First-principles data

When a (1 0 0)-oriented surface of KNa₂VSe₄ (I4̄2m, #121) (7.5 Å film) is calculated with BEEF-vdW, the E_vac − E_CBM is 4.61 eV.
When a (1 0 0)-oriented surface of La₂OSe₂ (Cmc2₁, #36) (4.2 Å film) is calculated with HISS+SOC, the E_vac − E_CBM is 2.77 eV.
We ran HSE06 on a (0 1 0)-oriented surface of calcium monoaluminate (CaAl₂O₄) (P2₁/m, #11) (5.7 Å film) and found that its E_vac − E_CBM is 1.20 eV.
We ran r²SCAN+D3(BJ) on the (010) surface of Fr2Zn2Te3 (C2/m) (4.5 Å film) (remark: doubtful: the cells may differ in a second way, such as a distortion that only some of them made, so their differences needn't come from the stated change) and found that its E_vac − E_CBM is 1.92 eV.
When the S_O defect (site 2 of 2) in a sheet of CoSb₂O₃Br₂ (1 in 12) is calculated with r²SCAN (remark: not the ground state; doubtful), the E_vac − E_CBM is 4.16 eV.
We ran r²SCAN+SOC on a (0 0 1)-oriented surface of thallium metaperiodate (TlIO₄) (I4₁/a, #88) (12.6 Å film) and found that its E_vac − E_CBM is 5.11 eV.
When a sheet of RhTeCl (C2/m) (1 layer) is calculated with r²SCAN+D3(BJ), the E_vac − E_CBM is 4.35 eV.
When the (100) surface of Ga2BAs3 (I-4m2) (9.4 Å film) is calculated with r²SCAN, the E_vac − E_CBM is 4.67 eV.
We ran HSE06 on a (0 1 0)-oriented surface of Pb₄SnSe₂Te₃ (Imm2, #44) (12.6 Å film) and found that its E_vac − E_CBM is 3.23 eV.
When the (11-20) surface of ZnGeN2 (R3m) (4.8 Å film) is calculated with LDA, the E_vac − E_CBM is 5.32 eV.
When the (110) surface of Cs4CrTe4 (I-42m) (5.3 Å film) is calculated with HSE06 (remark: doubtful: the step to a band edge, which was taken from another method's bands, may not hold here), the E_vac − E_CBM is 2.85 eV.
When a (1 0 0)-oriented surface of Y₂Sc₂AlN₅ (C2/m, #12) (14.1 Å film) is calculated with HSE06, the E_vac − E_CBM is 2.61 eV.
When a two-dimensional structure of NiC₄N₂H₈O₄ (C2/m, #12) (2 layers) is calculated with r²SCAN+rVV10, the E_vac − E_CBM is 3.10 eV.
When a (1 0 0)-oriented surface of NaBGeO₄ (I4̄, #82) (12.1 Å film) is calculated with LAK, the E_vac − E_CBM is 3.86 eV.
We ran HSE12 on a (112̄0)-oriented surface of ordered Mg₀.₅Cd₀.₅Te (R3m, #160) (4.6 Å film) and found that its E_vac − E_CBM is 2.90 eV.
When a (1 0 0)-oriented surface of Cd₂HgTe₃ (Pmn2₁, #31) (4.6 Å film) is calculated with HSE06, the E_vac − E_CBM is 3.28 eV.
We ran r²SCAN+D3(BJ) on a two-dimensional structure of Pd₂GeO₆ (C2/m, #12) (1 layer) and found that its E_vac − E_CBM is 6.37 eV.
When the (110) surface of MgZn2Te3 (C2221) (17.7 Å film) is calculated with GGA-PBEsol, the E_vac − E_CBM is 3.82 eV.
We ran r²SCAN on the S_Br defect (next to 2 Ca and 1 Mn) in a sheet of Ca₂MnBr₆ (1 in 18) (remark: doubtful) and found that its E_vac − E_CBM is 5.90 eV.
We ran r²SCAN+D3(BJ) on a (1 0 0)-oriented surface of rutile-type silicon(IV) oxide (8.4 Å film) and found that its E_vac − E_CBM is 3.43 eV. Experimentally, SiO2 (amorphous) has an electron affinity of 0.9 eV (298 K).
We ran r²SCAN on a (0 1 0)-oriented surface of K₃LaF₆ (C2/m, #12) (6.7 Å film) and found that its E_vac − E_CBM is 1.13 eV.
When a (101̄1)-oriented surface of InCrO₃ (R3̄, #148) (8.6 Å film) is calculated with mBEEF, the E_vac − E_CBM is 4.80 eV.
When the (001) surface of AgSbS2 (P2/c) (10.8 Å film) is calculated with MS1, the E_vac − E_CBM is 3.90 eV.
We ran HSE06+D3(BJ) on a two-dimensional structure of Mg₂VBr₆ (C2/m, #12) (2 layers) and found that its E_vac − E_CBM is 2.30 eV.